Simulation summary

NaHSe (C2/m) was studied in N12 (remark: doubtful), where its m_h* (harmonic average over directions) equals 1.351 m_e.